DFT results

Within HSE06, Gd substituting for Hf in cotunnite hafnia (Pnma) (sublattice concentration 1/8) (remark: doubtful) is found to have a total spin magnetic moment of the cell of 6.25 μ_B and a maximum atom-resolved spin moment of 6.906 μ_B. Within r2SCAN, a neutral K vacancy (13-fold site) in K5AgO2Cl2 (Cmmm) (30-atom cell) is found to have a total spin magnetic moment of the cell of 1 μ_B and a maximum atom-resolved spin moment of 0.169 μ_B. Within r2SCAN, W substituting for Fe (8-fold site) in Fe3Al2Si3 (P-1) (sublattice concentration 1/12) (remark: doubtful: the moment doesn't fit the electron count, so bands are partly filled on this k-mesh) is found to have a total spin magnetic moment of the cell of 1.853 μ_B and a maximum atom-resolved spin moment of 1.161 μ_B. Within PBEsol+SOC, a neutral Cu vacancy in CaCuPtO4 (Imma) (cell size N_atoms = 28) (remark: doubtful: the moment doesn't fit the electron count, so bands are partly filled on this k-mesh) is found to have a total spin magnetic moment of the cell of 1.361 μ_B, a maximum atom-resolved spin moment of 0.488 μ_B and a maximum absolute m_orb over all atomic sites of 0.044 μ_B. As substituting for S in Cd3SSe2 (Cc) (sublattice concentration 1/6) was studied in SOGGA (remark: doubtful), where its total spin magnetic moment of the cell equals 0.207 μ_B and its maximum atom-resolved spin moment equals 0.040 μ_B. The neutral Mn self-interstitial in CaMnF6 (R-3) (cell size N_atoms = 32) was studied in vdW-DF-cx, where its total spin magnetic moment of the cell equals 19 μ_B and its maximum atom-resolved spin moment equals 4.382 μ_B. A neutral N vacancy (site 2 of 4) in Si2GeN4 (P21/m) (cell size N_atoms = 28) was studied in HSE06 (remark: doubtful), where its total spin magnetic moment of the cell equals 0.000 μ_B and its maximum atom-resolved spin moment equals 0.000 μ_B. Within vdW-DF-C09, a neutral Na vacancy (site 2 of 2) in KNa2ScBr6 (R3) (cell size N_atoms = 40) is found to have a total spin magnetic moment of the cell of 1 μ_B and a maximum atom-resolved spin moment of 0.124 μ_B. Y substituting for Ta in Ba3SrTa2O9 (P-3m1) (sublattice concentration 1/4) was studied in LDA, where its total spin magnetic moment of the cell equals 2 μ_B and its maximum atom-resolved spin moment equals 0.621 μ_B. S substituting for P (site 4 of 6) in beta-osmium tetraphosphide (sublattice concentration 1/36) was studied in PBEsol (remark: doubtful: the cell isn't fully relaxed), where its total spin magnetic moment of the cell equals 1 μ_B and its maximum atom-resolved spin moment equals 0.229 μ_B. Within r2SCAN, Ag substituting for Sr (8-fold site) in Sr2B2S5 (P1) (sublattice concentration 1/8) is found to have a total spin magnetic moment of the cell of 1 μ_B and a maximum atom-resolved spin moment of 0.217 μ_B. Within MS0, Er substituting for Sc in ScAl4N5 (I-4m2) (1 in 5) is found to have a total spin magnetic moment of the cell of 3 μ_B and a maximum atom-resolved spin moment of 2.853 μ_B.